Computed values

Cd2Mg2RbKCs2Sb4 (Fmm2) by hybrid DFT (HSE06) -> density 4.477 g/cm³, mean distance to the nearest neighbour 3.208 Å, lattice constant a 9.757 Å, lattice constant b 9.767 Å, lattice constant c 17.92 Å, mean distance from Rb to its 8 nearest neighbours 3.792 Å
HfTiN (C2/m), neutral Hf interstitial, 36-atom cell, from the pure elements by PET-OMat-S (machine-learned potential) (remark: doubtful: the cell, or its vacuum, may be too small for this result) -> formation energy 7.89 eV